{"compound": "CH₃-terminated Si(111)", "system": "one impact of a neutral 25 eV Ar atom, polar angle 0°, aim 0.1 Å from highest Si, trajectory clearing an H at 2.3 Å above the top by 0.96 Å and an H at 2.3 Å above the top by 0.99 Å, T_slab = 0 K", "method": "r2SCAN molecular dynamics", "remark": "not checked against measurements; one trajectory, not a mean", "final translational energy E_f of scattered Ar [eV]": 0.30, "Ar energy retention on reflection [%]": 1.2, "exit angle of the scattered Ar from the surface normal [°]": 20, "total scattering angle of reflected Ar with respect to the incident beam direction [°]": 160}
{"compound": "monolayer of WS2", "system": "one impact of a neutral 15 eV Ar atom, incident along the normal, aimed at a point 0.1 Å from the highest W atom, on a line that passes 1.77 Å from S at the top and 1.80 Å from S at the top, slab at 0 K", "method": "r2SCAN molecular dynamics", "remark": "not checked against measurements; one trajectory, not a mean", "final translational energy E_f of scattered Ar [eV]": 5.40, "Ar energy retention on reflection [%]": 36.0, "exit angle of the scattered Ar from the surface normal [°]": 0, "total scattering angle of reflected Ar with respect to the incident beam direction [°]": 180}
{"compound": "unpassivated a-InGaZnO₄", "system": "one impact of a neutral 35 eV Ar atom, 0 K slab, normal-incidence trajectory whose line lies 0.86 Å from O 2.0 Å under the top and 1.02 Å from Zn 2.0 Å under the top", "method": "r2SCAN molecular dynamics", "remark": "not checked against measurements; one trajectory, not a mean; a learned potential made the glass", "final translational energy E_f of scattered Ar [eV]": 0.91, "Ar energy retention on reflection [%]": 2.6, "exit angle of the scattered Ar from the surface normal [°]": 31, "total scattering angle of reflected Ar with respect to the incident beam direction [°]": 149}
{"compound": "bare (111) face of Cu", "system": "one impact of a neutral 35 eV Ar atom, incident along the surface normal, impact point 0.1 Å from the centre of the widest gap among the topmost atoms, path 1.36 Å from one top Cu and 1.47 Å from another top Cu, substrate at 0 K", "method": "r2SCAN molecular dynamics", "remark": "one trajectory, not a mean", "final translational energy E_f of scattered Ar [eV]": 2.39, "Ar energy retention on reflection [%]": 6.8, "exit angle of the scattered Ar from the surface normal [°]": 1, "total scattering angle of reflected Ar with respect to the incident beam direction [°]": 179}
{"compound": "(100) face of TiN with no adsorbed species", "system": "one impact of a neutral 50 eV Ar atom, incident at 30° from the normal, on a line that passes 0.06 Å from N at the top and 1.98 Å from Ti 0.2 Å below the top, slab at 0 K", "method": "r2SCAN molecular dynamics", "remark": "not checked against measurements; one trajectory, not a mean", "final translational energy E_f of scattered Ar [eV]": 5.14, "Ar energy retention on reflection [%]": 10.3, "exit angle of the scattered Ar from the surface normal [°]": 7, "total scattering angle of reflected Ar with respect to the incident beam direction [°]": 157}
{"compound": "initially bare W(110), after adding 14.2 O per nm²", "system": "one impact of a neutral 15 eV Ar atom, incident along the normal, aimed at a point 0.1 Å from the middle of the widest gap between the top atoms, on a line that passes 1.47 Å from O 1.2 Å above the top and 1.59 Å from O 1.2 Å above the top, slab at 0 K", "method": "r2SCAN molecular dynamics", "remark": "not checked against measurements; one trajectory, not a mean", "final translational energy E_f of scattered Ar [eV]": 6.31, "Ar energy retention on reflection [%]": 42.1, "exit angle of the scattered Ar from the surface normal [°]": 14, "total scattering angle of reflected Ar with respect to the incident beam direction [°]": 166}